Simulation summary

## NaLaPb2O6 (I-42m)
r²SCAN results
hole mass (harmonic mean over directions): 0.742 m_e

## Sn4PbGeSe6 (C2/m)
PET-OMAD-S (machine-learned potential) results
remark: without LO-TO splitting
top optical phonon: 159 cm⁻¹